First-principles data

1. V_O + H near the interface of a-SiO$_2$ on a-InGaZnO$_4$ (model 2), d$_{int}$ = 0.5 Å (in a-SiO$_2$, from interface #2): r2SCAN meta-GGA (remark: one site in one model; the passivant doesn't stay bonded at the defect; its depth differs with its charge; the same calculation in HSE06 missed its lab check) thermodynamic transition level ε(+3/+1) relative to the valence band maximum of amorphous InGaZnO$_4$ 1.30 eV
2. low-density amorphous InGaZnO$_4$ (4.75 g/cm³), O atom (bonded to 1 In and 2 Ga; 3.37 Å from the defect) at interstitial H (charge +1; as a hydroxyl; nearest metals Ga at 2.5 Å, Ga at 2.5 Å, Zn at 2.6 Å, In at 2.9 Å and In at 3.2 Å): HSE06 on r2SCAN geometries (remark: such values missed their lab check; a learned potential made the glass; the structure isn't a minimum in HSE06) ¹⁷O quadrupole coupling constant (C_Q) 5.52 MHz